crystal  symmetry  system  theory  remark  result  measured
L12 CrPt3  No. 221  -  DFT (LDA)  -  D(E) averaged from about 0.4 eV below to about 0.4 eV above E_F 1.065 states/eV per atom; DOS spin polarization near E_F 58.37 %; largest on-site spin moment 2.538 Bohr magnetons; magnetocrystalline anisotropy per atom (positive favours an easy axis over an easy plane) 0.000 meV per atom; E_MCA/V (easy axis positive) 0.000 MJ/m³; orbital magnetic moment of the most magnetic element 0.144 Bohr magnetons  ordered moment = 2.22 μB (for Cr, 300 K, ordered alloy)
Y2ScZr3N6  C2/m  -  PET-OMat-S (machine-learned potential)  -  isotropic shear modulus μ (Hill approximation) 139.1 GPa; Young's modulus (Voigt–Reuss–Hill average) 337.8 GPa; Poisson's ratio ν_H in the Hill approximation 0.214; longitudinal acoustic velocity (polycrystalline average) 7.801 km/s; polycrystalline shear wave velocity 4.703 km/s; elastic Debye temperature θ_D 662.3 K  -
SbSeCl  No. 166  ultrathin sheet, 5-layer-thick film  HSE12+SOC  -  computed electronic band gap 1.56 eV  -
magnesium platinum oxide (MgPt3O8)  No. 166  neutral antisite Pt on the Mg sublattice, supercell of 48 atoms  optPBE-vdW  -  total magnetic moment per cell 0.002 Bohr magnetons; largest on-site spin moment 0.000 Bohr magnetons  -
cobalt nickel germanide (CoNiGe)  -  (10-10) thin film, thickness t ≈ 11 Å (ordered-cell indices), Pt substitution at the outermost Co sites  DFT (r2SCAN)  -  D(E) averaged from about 0.2 eV below to about 0.2 eV above E_F 0.583 states/eV per atom; DOS spin polarization near E_F -29.48 %; largest on-site spin moment 1.418 Bohr magnetons  -
WSTe  -  neutral W vacancy defect (12-fold site) in a sheet, supercell of 36 atoms  hybrid DFT (HSE06)  -  ionization potential 5.19 eV  -
tantalum sulfide (TaS2)  No. 166  substitutional O impurity at the S site, 12.5% O-doped  TM  -  D(E) averaged from about 0.4 eV below to about 0.4 eV above E_F 0.461 states/eV per atom  -
LaCu2As2  Fmmm  -  DFT (r2SCAN)  -  D(E) averaged from about 0.4 eV below to about 0.4 eV above E_F 0.359 states/eV per atom  -
intermetallic Zr2Sn  No. 62  (001)-oriented surface, 4.6 Å thick film  hybrid DFT (HSE06)  -  WF 4.21 eV  -
gallium aluminum indium antimonide (Ga3Al19In2Sb24)  No. 157  two dopants in close proximity  HISS  doubtful: it includes the strain energy of another functional's geometry  pairwise interaction energy ΔE_int (positive = repulsive) 0.073 eV  -
intermetallic CaNi4Sn2  No. 140  (101)-oriented surface, 13.6 Å thick film  hybrid DFT (HSE06)  -  computed electronic band gap 0.00 eV  -
ordered Hf0.75Zr0.25O2  No. 12  neutral O vacancy defect (site 1 of 3), 36-atom supercell, referenced to the pure elements  BEEF-vdW  doubtful: it includes the strain energy of another functional's geometry  defect formation energy 6.96 eV  -
zirconium zinc antimonide (Zr6ZnSb2)  No. 157  neutral H interstitial, supercell of 27 atoms  optPBE-vdW  -  D(E) averaged from about 0.4 eV below to about 0.4 eV above E_F 0.680 states/eV per atom  -
D022 TiAl3  No. 139  substitutional Cu impurity at the Al site (site 1 of 2), sublattice concentration 1/27  DFT (LDA)  doubtful: it includes the strain energy of another functional's geometry  substitutional energy 1.14 eV  -
strontium gallium nitride (SrGaN)  No. 129  (100)-oriented surface, 3.8 Å thick film  hybrid DFT (HSE06)  doubtful: this k-mesh is coarse for a metal  CBM depth below vacuum 1.40 eV  -
Y2AsSb  P63/mmc  (11-20) surface, 10.4 Å film  vdW-DF-cx  doubtful: it includes the strain energy of another functional's geometry  γ_surf 1.37 J/m²  -
scandium oxide (Sc4O)  No. 64  -  MACE-MPA-0 (machine-learned potential)  -  atomic volume 19.4 Å³ per atom  -
Ti2RuPt5  Pbam  neutral Ti vacancy, 32-atom cell, from the pure elements  OFR2  doubtful: it includes the strain energy of another functional's geometry  defect formation energy 4.09 eV  -
VNi2Al  Fm-3m  (110) surface, 4.1 Å film  hybrid DFT (HSE06)  -  WF 4.76 eV  -
intermetallic Cu4Zn4Al  No. 139  (110)-oriented surface, 11.0 Å thick film  hybrid DFT (HSE06)  doubtful: it includes the strain energy of another functional's geometry  γ_surf 1.22 J/m²  -
cesium lead fluoride (CsPb2F5)  No. 139  -  r²SCAN+rVV10  -  atomic volume 18.6 Å³ per atom  -
Ti2Pt2NiCuZn2  P-4m2  neutral Ni vacancy, 32-atom cell, from the pure elements  AM05  doubtful: it includes the strain energy of another functional's geometry  defect formation energy 0.79 eV  -
Ti2VMo2  -  (0001) film, about 14 Å thick (on the ordered crystal's own axes), with Nb for the outermost Ti  DFT (r2SCAN)  -  D(E) averaged from about 0.2 eV below to about 0.2 eV above E_F 1.172 states/eV per atom  -
lanthanum bismuth oxide (La2BiO2)  No. 139  substitutional Se impurity at the O site, sublattice concentration 1/10  DFT (PBEsol)  -  D(E) averaged from about 0.4 eV below to about 0.4 eV above E_F 0.202 states/eV per atom  -